Computed values

Q: What does HSE06 hybrid DFT give for the Hf-Ga pair (Hf_{Al}–Ga_{Al}) in w-AlN (ground-state structure at each charge state q) (remark: a charge isn't stable at this strain; not checked against measurements)?
A: The E_form(ε_biax = +2%) − E_form(ε_biax = 0), (001) plane, q = 0 is -486 meV.

Q: What does HSE06 hybrid DFT give for the Na-Ag pair (Na_{Zn}–Ag_{Zn}) in B4 ZnO (ground-state structure at each charge state q) (remark: it may have changed its form; not checked against measurements)?
A: The E_form(ε_biax = +2%) − E_form(ε_biax = 0), (001) plane, q = -1, EF = EV is -335 meV.

Q: What does HSE06 hybrid DFT give for the C-C pair (C_{Si}–C_{N}) in beta-Si3N4 [P63/m] (ground-state structure at each charge state q) (remark: it may have changed its form; not checked against measurements)?
A: The E_form(ε_biax = +2%) − E_form(ε_biax = 0), (001) plane, q = -3, EF = EV is -384 meV.